Computed values

GGA-PBEsol predicts that the (110) facet of fluorite-type PtAl$_{2}$ in #225 (t$_{film}$ = 12.5 Å) has a work function Φ of 4.60 eV.
optB88-vdW gives Ta$_{4}$BC in #97 (remark: doubtful: it includes the strain energy of another functional's geometry) a Ta$_{2}$B–Ta$_{2}$C mixing energy (I4/mcm endmembers as reference) of 0.277 meV/atom.
r²SCAN predicts that the (11$\bar{2}$0) facet of LiNbO$_{2}$ in #194 (t$_{film}$ = 4.3 Å) has a surface energy per unit area of 2.37 J/m2.
PET-OMAD-S (machine-learned potential) gives perovskite BaZrS$_{3}$ a volume of 24.4 A^3/atom.
GGA-PBEsol gives a neutral Si-on-Ge antisite (SiGe) in GeSi$_{5}$ in #36 (36 atoms/cell) a calculated widest gap in the density of states around E$_{F}$ of 0.363 eV and a calculated occupied-unoccupied gap of 0.363 eV.
PBE+D3 predicts that a sheet of CdBiO2Cl in P21/m (2 layers) has a conduction band minimum below the vacuum level of 3.77 eV.
GGA-PBEsol predicts that a neutral O vacancy (next to 2 Hf) in Ba2HfZrO6 in P4/mmm (30-atom cell, from the pure elements) (remark: doubtful) has an E$_{f}$ of 6.68 eV.
DFT-LDA gives a sheet of In2AsBi in P4mm (1 layer) a calculated bandgap of 0.00 eV.
GGA-PBE gives a two-dimensional (2D) nanosheet of Hf$_{6}$S$_{10}$TeSe an E$_{vac}$ − E$_{VBM}$ of 5.69 eV.
DFT-LDA predicts that the (110) facet of zincblende AlSb (t$_{film}$ = 19.8 Å) (remark: doubtful: it includes the strain energy of another functional's geometry) has a surface energy per unit area of 0.70 J/m2.
vdW-DF2 predicts that a Pd dopant on a Co site (PdCo) in CoCuSi$_{2}$ in #26 (1/8 substitution) has an average DOS within approximately ±0.4 eV of the Fermi level of 0.312 states/eV per atom.
DFT-LDA gives GaBP2 in R3m (remark: doubtful: it includes the strain energy of another functional's geometry) a formation energy of -0.13 eV/atom.